DFT results

| compound | case | method | remark | result |
|---|---|---|---|---|
| β-Si3N4(0001) with 6.0 OH and 6.0 NH per nm² | reaction O-H* + HfCp2Cl2 → O-Hf(C5H5)2Cl* + HCl (HfCp2Cl2 = dichlorobis(cyclopentadienyl)hafnium), 1.50 nm² cell | r2SCAN+rVV10 | the slab has a lower form | length of the new Hf-O bond in the product 2.04 Å |
| disordered RuO2 layer on Ru(0001), with 3.8 OH per nm² (a model of ruthenium's native oxide) | reaction O-H* + HfCl4 → O-HfCl3* + HCl, 1.57 nm² cell | r2SCAN+rVV10 | one patch of a glass that a learned potential made | length of the new Hf-O bond in the product 2.01 Å |
| clean monoclinic ZrO2(-111) | reaction Hf(NEtMe)4 → Hf(NEtMe)3* + NEtMe* (dissociative adsorption), A = 1.33 nm² per surface cell | r2SCAN+rVV10 | - | length of the new Hf-O bond in the product 2.05 Å; length of the new N-Zr bond in the product 2.55 Å |
| a-Ta2O5 with an OH site density of 4.7 sites/nm² | reaction O-H* + Hf(NMe2)4 → O-Hf(NMe2)3* + HNMe2 (Hf(NMe2)4 = tetrakis(dimethylamido)hafnium), A = 1.27 nm² per cell | r2SCAN+rVV10 | one patch of a glass that a learned potential made; the slab has a lower form | length of the new Hf-O bond in the product 2.03 Å |